SrSc2HfO6 [R-3] was studied in DFT-r2SCAN, where its min. optical phonon freq. at Γ (imag. as negative) equals 108.0 1/cm, its average ε∞ equals 3.493, its long-wavelength refractive index n∞ averaged over polarisation directions equals 1.869 and its linear birefringence (e-ray index minus o-ray index) equals -0.259.
Cu2SnS3 [Imm2] (under 12 GPa pressure) was studied in HSE03, where its min. optical phonon freq. at Γ (imag. as negative) equals 45.78 1/cm.